{"formula": "CdO", "sg": "F-43m", "xc": "PBE0", "calculated smallest direct gap [eV]": 1.653, "measured": "CdO (Fm-3m): smallest direct gap = 2.2 eV"}
{"formula": "AlAs6Ga5", "sg": "Cm", "case": "under biaxial strain of -0.75% in the (001) plane", "xc": "PBE", "longest distance from Al to its first shell of neighbours [Å]": 2.482, "strain normal to the (001) plane [%]": 0.351}
{"formula": "AgBaBi", "sg": "P6_3/mmc", "case": "at 1.5 GPa", "xc": "r2SCAN", "change in volume [%]": -3.773}
{"formula": "Pb2HfTiO6", "sg": "P4mm", "xc": "LAK", "hole mass (harmonic mean over directions) [m_e]": 0.594, "energy relative to the P4/mmm structure [meV/atom]": -35.84}
{"formula": "ZnIn5", "sg": "R32", "xc": "optB88-vdW", "formation energy [eV/atom]": 0.07}
{"formula": "TaS2", "case": "sheet, +1% biaxial strain in its plane", "xc": "PBE", "mean distance to the nearest neighbour [Å]": 2.491, "height between the outermost atoms [Å]": 3.107, "shortest distance from Ta to its first shell of neighbours [Å]": 2.491, "longest distance from Ta to its first shell of neighbours [Å]": 2.491}
{"formula": "diamond (C)", "case": "under biaxial strain of +2% in the (001) plane", "xc": "PBEsol", "density [g/cm³]": 3.426, "mean distance to the nearest neighbour [Å]": 1.558, "shortest distance from C to its first shell of neighbours [Å]": 1.558, "longest distance from C to its first shell of neighbours [Å]": 1.558, "strain normal to the (001) plane [%]": -0.522, "measured": "unstrained C (diamond, Fd-3m): density = 3.51 g/cm³ (type IIa)"}
{"formula": "Ge5Si9", "sg": "C2", "case": "under biaxial strain of +0.8% in the (001) plane", "xc": "Tersoff (force field)", "energy relative to the unstrained cell [meV/atom]": 1.411, "mean in-plane stress, positive in tension [GPa]": 1.349}
{"formula": "fcc Sb", "sg": "Fm-3m", "xc": "PBE", "density of states within about 0.2 eV of the Fermi level [states/eV per atom]": 0.716, "mean Fermi velocity [10⁵ m/s]": 13.52}
{"formula": "ordered LiCl0.75Br0.25", "sg": "Cmmm", "xc": "PBE", "lowest optical phonon at the zone centre (negative if imaginary) [cm⁻¹]": 84.52}
{"formula": "perovskite SrTaNO2", "sg": "I4/mcm", "xc": "PET-MAD-S 1.6 (machine-learned potential)", "shear modulus (Hill average) [GPa]": 122.2, "Young's modulus (Hill average) [GPa]": 298.5, "energy relative to the C2/m structure [meV/atom]": 34.25, "Poisson's ratio (Hill average)": 0.222, "longitudinal speed of sound in a polycrystal [km/s]": 6.511, "transverse speed of sound in a polycrystal [km/s]": 3.893}
{"formula": "AsClCu2", "sg": "P4mm", "xc": "rev-vdW-DF2", "density of states within about 0.2 eV of the Fermi level [states/eV per atom]": 0.323, "mean Fermi velocity [10⁵ m/s]": 4.903}
{"formula": "Co3Rh", "sg": "Cmmm", "xc": "PBE", "volume [Å³/atom]": 12.0}
{"formula": "ordered Cs0.5Rb0.5SnI3", "sg": "P4/mmm", "xc": "PET-OMat-S+D3(BJ) (machine-learned potential)", "formation energy [eV/atom]": -1.19}
{"formula": "SSb2SeTe", "sg": "R3m", "xc": "B3LYP", "remark": "doubtful: the step to a band edge, which was taken from another method's bands, may not hold here", "calculated band gap [eV]": 1.05}
{"formula": "MnFeNi6", "sg": "P4/mmm", "xc": "PET-OMat-S (machine-learned potential)", "remark": "without LO-TO splitting", "highest zone-center phonon frequency [cm-1]": 286}